compound	symmetry	theory	result
Bi2Sc3Se	C2/m, monoclinic	r²SCAN+rVV10	Sc–Se nearest-neighbor distance 2.80 Å; Sc–Bi nearest-neighbor distance 2.90 Å
TiHfCaSrO6	F-43m, cubic	r2SCAN meta-GGA	Ti–O nearest-neighbor distance 1.94 Å; Hf–O nearest-neighbor distance 2.05 Å; Ca–O nearest-neighbor distance 2.82 Å; Sr–O nearest-neighbor distance 2.82 Å
Np2O2Te	I4/mmm, tetragonal	r2SCAN meta-GGA	Np–O nearest-neighbor distance 2.35 Å; Np–Te nearest-neighbor distance 3.48 Å
GaV2Nb	P4/mmm, tetragonal	r2SCAN meta-GGA	V–Ga nearest-neighbor distance 2.71 Å; Nb–V nearest-neighbor distance 2.72 Å